Formula & Space group & Case & Theory & Remark & Result \\
\hline
RuRhCo8 & P3m1 & +2% uniaxial strain along [11-20], other dimensions held & MACE-MPA-0 (machine-learned potential) & - & E(ε) − E(0) 5.017 meV per atom; uniaxial stress (tension positive) 6.667 GPa \\
Mo3SnS4Se4 & Pmm2 & -2.25% biaxial strain in the (010) plane, other dimensions held & PBE+D3(BJ) & doubtful & E(ε) − E(0) 12.01 meV per atom \\
RbC$_{8}$ (rubidium carbide) & P6/mmm & -2% biaxial strain in the (0001) plane & DFT-PBE & doubtful & E(ε) − E(0) 22.60 meV per atom \\
Sn3SiGe4 & R3 & -1% biaxial strain in the (0001) plane & GFN1-xTB (tight binding) & - & E(ε) − E(0) 0.746 meV per atom; average in-plane normal stress (+ tensile, − compressive) -0.496 GPa \\
ScTaO4 & Pnc2 & +1.6% uniaxial strain along [001], other dimensions held & MACE-MPA-0 (machine-learned potential) & - & E(ε) − E(0) 2.188 meV per atom; uniaxial stress (tension positive) 3.626 GPa \\
KZnP (potassium zinc phosphide) & P6$_{3}$/mmc & +2% biaxial strain in the (0001) plane & DFT-r2SCAN & - & E(ε) − E(0) 8.031 meV per atom; average in-plane normal stress (+ tensile, − compressive) 2.848 GPa \\
Zr$_{3}$O (zirconium oxide) & P6$_{3}$22 & +1.5% biaxial strain in the (10-10) plane, other dimensions held & DFT-PBEsol & - & E(ε) − E(0) 7.309 meV per atom; average in-plane normal stress (+ tensile, − compressive) 4.556 GPa \\
ordered Sn$_{0.5}$Ge$_{0.5}$Se & - & ultrathin sheet, +1.5% biaxial strain in its plane & DFT (LDA) & - & E(ε) − E(0) 3.379 meV per atom; mean in-plane 2D stress (positive = tensile) 1.677 N/m \\
Ga$_{2}$AlP$_{3}$ (gallium aluminum phosphide) & Cmc2$_{1}$ & +0.8% biaxial strain in the (100) plane & PET-OMat-S (machine-learned potential) & - & E(ε) − E(0) 1.395 meV per atom; average in-plane normal stress (+ tensile, − compressive) 1.332 GPa \\
Mo2ReS3Se3 & - & two-dimensional crystal, +1% equibiaxial in-plane strain & MACE-MPA-0 (machine-learned potential) & - & E(ε) − E(0) 3.364 meV per atom; mean in-plane 2D stress (positive = tensile) 1.699 N/m \\
ordered AlP$_{0.5}$As$_{0.5}$ & R3m & -2.4% biaxial strain in the (11-20) plane & DFT-PBEsol & - & E(ε) − E(0) 12.76 meV per atom; average in-plane normal stress (+ tensile, − compressive) -3.925 GPa \\
GaP (gallium phosphide) & R$\bar{3}$m & -0.8% biaxial strain in the (10-10) plane & CHGNet 0.3.0 (machine-learned potential) & - & E(ε) − E(0) 0.625 meV per atom; average in-plane normal stress (+ tensile, − compressive) -0.624 GPa \\
C & - & ultrathin sheet, -1% biaxial strain in its plane & DFT-PBEsol & - & E(ε) − E(0) 8.507 meV per atom; mean in-plane 2D stress (positive = tensile) -4.484 N/m \\
SnGe & F-43m & +2.25% shear strain between [110] and [001] & MACE-MPA-0 (machine-learned potential) & - & E(ε) − E(0) 1.105 meV per atom; shearing stress 0.549 GPa \\
KLiHI & P4mm & +3% biaxial strain in the (100) plane, other dimensions held & DFT-PBE & - & E(ε) − E(0) 5.095 meV per atom; average in-plane normal stress (+ tensile, − compressive) 0.959 GPa \\
HfSSe & P2$_{1}$/m & +1.6% uniaxial strain along [001], other dimensions held & r²SCAN+rVV10 & - & E(ε) − E(0) 2.456 meV per atom; uniaxial stress (tension positive) 2.138 GPa \\
PbSn$_{2}$C$_{3}$ (lead tin carbide) & P3m1 & -2% uniaxial strain along [0001] & PBE+D3 & - & E(ε) − E(0) 5.306 meV per atom; uniaxial stress (tension positive) -5.008 GPa \\
Cs$_{2}$BaSnI$_{6}$ (cesium barium tin iodide) & P4/m & +1% biaxial strain in the (001) plane, other dimensions held & PET-MAD-S 1.6 (machine-learned potential) & - & E(ε) − E(0) 0.959 meV per atom; average in-plane normal stress (+ tensile, − compressive) 0.290 GPa \\
NiO (nickel oxide) & - & ultrathin sheet, +1.6% uniaxial strain in its plane, at right angles to a shortest lattice vector, other dimensions held & CHGNet 0.3.0 (machine-learned potential) & - & E(ε) − E(0) 1.222 meV per atom; uniaxial stress (tension positive) 0.538 N/m \\
CsKHfF$_{6}$ (cesium potassium hafnium fluoride) & P3m1 & -2.4% biaxial strain in the (0001) plane & DFT-PBE & - & E(ε) − E(0) 3.104 meV per atom; average in-plane normal stress (+ tensile, − compressive) -1.171 GPa \\
ZnSiO$_{3}$ & R32 & +2% biaxial strain in the (0001) plane, other dimensions held & DFT-PBE & - & E(ε) − E(0) 11.16 meV per atom; average in-plane normal stress (+ tensile, − compressive) 9.758 GPa \\
rocksalt ZrN & Fm$\bar{3}$m & +1.6% biaxial strain in the (001) plane & PET-OMAD-S (machine-learned potential) & - & E(ε) − E(0) 10.38 meV per atom; average in-plane normal stress (+ tensile, − compressive) 8.514 GPa \\
Ti$_{2}$CN & R$\bar{3}$m & +1.2% uniaxial strain along [1-100] & GFN1-xTB (tight binding) & - & E(ε) − E(0) 1.455 meV per atom; uniaxial stress (tension positive) 3.759 GPa \\
ordered Sn$_{0.0625}$Ge$_{0.1875}$Si$_{0.75}$ & R3m & -1.5% biaxial strain in the (0001) plane & PET-MAD-S 1.6 (machine-learned potential) & - & E(ε) − E(0) 5.561 meV per atom; average in-plane normal stress (+ tensile, − compressive) -2.833 GPa \\
Cd$_{3}$Hg$_{2}$S$_{3}$Se$_{2}$ & R3m & -0.5% biaxial strain in the (0001) plane & PBEsol+D3 & - & E(ε) − E(0) 0.438 meV per atom; average in-plane normal stress (+ tensile, − compressive) -0.492 GPa \\
ordered InSe$_{0.5}$S$_{0.5}$ & R3m & -1.5% uniaxial strain along [0001] & PBE+D3(BJ) & - & E(ε) − E(0) 0.646 meV per atom; uniaxial stress (tension positive) -0.495 GPa \\
Ag$_{5}$CuSn$_{2}$ intermetallic & Pmm2 & +3% uniaxial strain along [100], other dimensions held & SevenNet-l3i5 (machine-learned potential) & - & E(ε) − E(0) 5.203 meV per atom; uniaxial stress (tension positive) 2.793 GPa \\
Mg2ZnCdO4 & P-4m2 & +2% uniaxial strain along [110] & RPBE & - & E(ε) − E(0) 0.975 meV per atom; uniaxial stress (tension positive) 1.188 GPa \\
AgCuSe (silver copper selenide) & Cmcm & +5.4% shear strain between [001] and [100] & DFT-PBEsol & - & E(ε) − E(0) 2.464 meV per atom; shearing stress 0.777 GPa \\
Y$_{3}$C$_{2}$Br & P$\bar{3}$m1 & +1.5% biaxial strain in the (0001) plane, other dimensions held & PET-OMat-S (machine-learned potential) & - & E(ε) − E(0) 5.849 meV per atom; average in-plane normal stress (+ tensile, − compressive) 3.104 GPa \\
PbHfO$_{3}$ (lead hafnium oxide) & P4mm & -1.6% uniaxial strain along [001] & PET-OMat-S (machine-learned potential) & - & E(ε) − E(0) 2.033 meV per atom; uniaxial stress (tension positive) -2.979 GPa \\
BaSrTi2O6 & Fm-3m & -0.8% uniaxial strain along [001] & rigid-ion Morse (force field) & - & E(ε) − E(0) 0.383 meV per atom; uniaxial stress (tension positive) -1.238 GPa \\